Calculated properties

moschelite (HgI) / r²SCAN+rVV10 / nearest neighbours (Hg–Hg): 2.61 Å / nearest neighbours (Hg–I): 2.77 Å